Calculated properties

BaCaMnTe3 (Cmcm, #63), neutral Mn-on-Te antisite defect (Mn_{Te}) (6-fold site), 36-atom simulation cell, with respect to the elemental phases / hybrid DFT (HSE06) (remark: not the ground state) / formation energy: 5.73 eV
CaLa4Se5 (I4/m, #87), neutral Ca self-interstitial (Ca_{i}), 30-atom simulation cell, with respect to the elemental phases / PET-MAD-S 1.6 (machine-learned potential) / formation energy: 4.13 eV
YCoIn5 (P4/mmm, #123), neutral In-on-Y antisite defect (In_{Y}), 28-atom simulation cell, with respect to the elemental phases / PET-OMat-S (machine-learned potential) / formation energy: 2.72 eV
åkermanite-type Ba2CoGe2O7, neutral O monovacancy (V_{O}) (next to 1 Co and 1 Ge), 24-atom simulation cell, with respect to the elemental phases / hybrid DFT (HSE06) (remark: doubtful: it includes the strain energy of another functional's geometry) / formation energy: 3.91 eV
La4PdSn3 (Pmm2, #25), neutral Sn monovacancy (V_{Sn}) (site 3 of 3), 32-atom simulation cell, with respect to the elemental phases / DFT (PBEsol) / formation energy: 2.27 eV
Ge2Si5 (Cm, #8), neutral Ge monovacancy (V_{Ge}) (site 1 of 4), 42-atom host supercell, Si-rich regime / DFT (LDA) (remark: doubtful: it includes the strain energy of another functional's geometry) / formation energy: 3.12 eV
Pd5Au2Cu (I4/mmm, #139), neutral Cu-on-Au antisite defect (Cu_{Au}), 32-atom simulation cell, with respect to the elemental phases / r2SCAN+SOC (remark: doubtful: it includes the strain energy of another functional's geometry) / formation energy: 0.18 eV
Mg2ZrRh (F-43m, #216), neutral Rh monovacancy (V_{Rh}), 32-atom simulation cell, with respect to the elemental phases / hybrid DFT (HSE06) (remark: doubtful: it includes the strain energy of another functional's geometry) / formation energy: 3.18 eV